First-principles data

In the lab, CdO (Fm-3m) shows a smallest direct gap of 2.26 eV (polycrystal, optical, degenerate n-type, annealed at 900 C, Burstein-shifted, photocurrent spectroscopy). wurtzite cadmium(II) oxide (+4.5% (10-10) biaxial strain, out-of-plane dimension fixed) was studied in HSE06, where its calculated minimum direct energy gap equals 1.016 eV, its energy relative to the unstrained structure equals 41.59 meV per atom and its average in-plane normal stress (+ tensile, − compressive) equals 8.337 GPa. Within HSE06, BaMg5P4 in P-3m1 is found to have a calculated minimum direct energy gap of 2.237 eV and a directionally averaged hole effective mass (harmonic mean) of 0.325 mₑ. PbZn2Te3 in Imm2 was studied in HSE06, where its calculated minimum direct energy gap equals 2.256 eV. As measured, unstrained AgAlTe2 (I-42d) has a band gap of 2.27 eV. chalcopyrite silver aluminium telluride (+1.6% (110) biaxial strain, out-of-plane dimension fixed) was studied in HSE06, where its calculated minimum direct energy gap equals 1.930 eV. Within HSE06, Mg3Cd3Se5Te in P3m1 (-2.4% strain along the [0001] axis, no transverse cell relaxation) is found to have a calculated minimum direct energy gap of 1.485 eV, an energy relative to the unstrained structure of 3.873 meV per atom and a σ (uniaxial, tension positive) of -1.805 GPa. Within HSE06, double perovskite strontium aluminum niobate (-1% equibiaxial strain in (110)) is found to have a calculated minimum direct energy gap of 4.491 eV. PNS in P32 was studied in HSE06, where its calculated minimum direct energy gap equals 3.811 eV. β-tellurium trioxide was studied in HSE06, where its calculated minimum direct energy gap equals 2.933 eV.